First-principles data

According to r2SCAN meta-GGA, orthorhombic Co₂RhS₄ (space group Imma) has a band gap pressure coefficient of -35.3 meV/GPa, a computed band-gap deformation potential dE_g/d ln V of 3.74 eV, a computed volume deformation potential of the minimum direct band gap of 3.03 eV, a slope of ln(magnetic moment) vs. ln(volume) of 1.05 and a modulus of hydrostatic compression of 106 GPa. At the r2SCAN meta-GGA level, orthorhombic NH₄BePO₄ (ammonium beryllium phosphate) (space group Pna2₁) shows a band gap pressure coefficient of 78.0 meV/GPa, a computed band-gap deformation potential dE_g/d ln V of -5.33 eV, a computed volume deformation potential of the minimum direct band gap of -5.33 eV and a modulus of hydrostatic compression of 68.3 GPa. According to r2SCAN meta-GGA, orthorhombic RbFe₂S₃ (space group Cmcm) has a band gap pressure coefficient of -28.3 meV/GPa, a computed band-gap deformation potential dE_g/d ln V of 0.48 eV, a computed volume deformation potential of the minimum direct band gap of 0.23 eV, a slope of ln(magnetic moment) vs. ln(volume) of 0.18 and a modulus of hydrostatic compression of 16.8 GPa. According to r2SCAN meta-GGA, monoclinic Ti₃SnO₇ (space group P2₁/m) has a band gap pressure coefficient of -13.4 meV/GPa, a computed band-gap deformation potential dE_g/d ln V of 2.08 eV, a computed volume deformation potential of the minimum direct band gap of 2.75 eV and a modulus of hydrostatic compression of 155 GPa. At the r2SCAN meta-GGA level, double perovskite Sr₂GdRuO₆ shows a band gap pressure coefficient of -6.7 meV/GPa, a computed band-gap deformation potential dE_g/d ln V of 0.98 eV, a computed volume deformation potential of the minimum direct band gap of 0.98 eV, a slope of ln(magnetic moment) vs. ln(volume) of 0.07 and a modulus of hydrostatic compression of 146 GPa. According to r2SCAN meta-GGA, tetragonal Hf₂Pt₂AlSb (space group I4̄2d) has a band gap pressure coefficient of 13.5 meV/GPa, a computed band-gap deformation potential dE_g/d ln V of -2.04 eV, a computed volume deformation potential of the minimum direct band gap of -2.04 eV and a modulus of hydrostatic compression of 151 GPa. At the r2SCAN+rVV10 level, orthorhombic Ge₃SiTe₄ (space group Pmn2₁) shows a band gap pressure coefficient of -178 meV/GPa, a computed band-gap deformation potential dE_g/d ln V of 6.36 eV, a computed volume deformation potential of the minimum direct band gap of 6.39 eV and a modulus of hydrostatic compression of 35.8 GPa. At the r2SCAN+rVV10 level, orthorhombic HgBeTe₂ (space group Pmc2₁) shows a band gap pressure coefficient of -16.8 meV/GPa, a computed band-gap deformation potential dE_g/d ln V of 0.85 eV, a computed volume deformation potential of the minimum direct band gap of -2.52 eV and a modulus of hydrostatic compression of 50.5 GPa. At the r2SCAN meta-GGA level, ilmenite silver antimonate (space group R3̄) shows a band gap pressure coefficient of -10.4 meV/GPa, a computed band-gap deformation potential dE_g/d ln V of 1.03 eV, a computed volume deformation potential of the minimum direct band gap of 0.93 eV and a modulus of hydrostatic compression of 98.8 GPa. According to r2SCAN+rVV10, rhombohedral As₂TeSe₂ (space group R3m) has a band gap pressure coefficient of -40.0 meV/GPa, a computed band-gap deformation potential dE_g/d ln V of 1.35 eV, a computed volume deformation potential of the minimum direct band gap of 4.28 eV and a modulus of hydrostatic compression of 33.8 GPa. According to r2SCAN meta-GGA, ferruccite (NaBF4) (space group Cmcm) has a band gap pressure coefficient of 157 meV/GPa, a computed band-gap deformation potential dE_g/d ln V of -4.57 eV, a computed volume deformation potential of the minimum direct band gap of -5.10 eV and a modulus of hydrostatic compression of 29.1 GPa. According to r2SCAN meta-GGA, orthorhombic SrCuVO₄(OH) (space group P2₁2₁2₁) has a band gap pressure coefficient of -68.6 meV/GPa, a computed band-gap deformation potential dE_g/d ln V of 4.86 eV, a computed volume deformation potential of the minimum direct band gap of 4.86 eV, a slope of ln(magnetic moment) vs. ln(volume) of 0.12 and a modulus of hydrostatic compression of 70.8 GPa. At the r2SCAN meta-GGA level, Mg2Mn3VS8 (space group C2/m) shows a band gap pressure coefficient of -20.9 meV/GPa, a computed band-gap deformation potential dE_g/d ln V of 1.52 eV, a computed volume deformation potential of the minimum direct band gap of 1.07 eV, a slope of ln(magnetic moment) vs. ln(volume) of 0.36 and a modulus of hydrostatic compression of 72.5 GPa. At the r2SCAN meta-GGA level, monoclinic Ba₂Ag₂CuMgF₁₄ (space group C2/c) shows a band gap pressure coefficient of -8.2 meV/GPa, a computed band-gap deformation potential dE_g/d ln V of 0.51 eV, a computed volume deformation potential of the minimum direct band gap of 0.51 eV, a slope of ln(magnetic moment) vs. ln(volume) of 0.04 and a modulus of hydrostatic compression of 62.3 GPa. At the r2SCAN meta-GGA level, orthorhombic LiCaSb (space group Pnma) shows a band gap pressure coefficient of -92.2 meV/GPa, a computed band-gap deformation potential dE_g/d ln V of 3.39 eV, a computed volume deformation potential of the minimum direct band gap of 3.39 eV and a modulus of hydrostatic compression of 36.7 GPa. According to r2SCAN+rVV10, triclinic Sb₈Se₃S₉ (space group P1̄) has a band gap pressure coefficient of -23.2 meV/GPa, a computed band-gap deformation potential dE_g/d ln V of 0.60 eV and a modulus of hydrostatic compression of 26.1 GPa.